Calculated properties

Within HSE06 hybrid DFT, Hg_Ga in wurtzite GaN (charge 0, spin 1/2, about Cs symmetry, nucleus: Ga with 4 N at 1.93 to 1.94 Å, 1.94 Å from the atom with the most spin, mean of 2 alike) (remark: the isotropic part lacks core polarization) is found to have a smallest-magnitude principal value of the ⁶⁹Ga hyperfine tensor of -86.2 MHz, a ⁶⁹Ga principal hyperfine coupling constant (second largest in magnitude) of -88.3 MHz and a gallium-69 hyperfine parameter along the principal axis of strongest coupling of -89.4 MHz.